The (110) face of tetragonal SrZn2Ag [P4/mmm, #123] (d_slab = 9.7 Å) was studied in PBE+D3, where its work function equals 3.0 eV.

Within HSE06, a two-dimensional structure of InSb3Se4Te2 (remark: doubtful) is found to have an electron affinity of 4.7 eV.